Calculated properties

* Ba3GaO5 (I4/mcm, No. 140): r2SCAN meta-GGA average atomic basin volume of barium from Bader analysis 22.9 Å^3, average atomic basin volume of gallium from Bader analysis 8.9 Å^3, average atomic basin volume of oxygen from Bader analysis 15.4 Å^3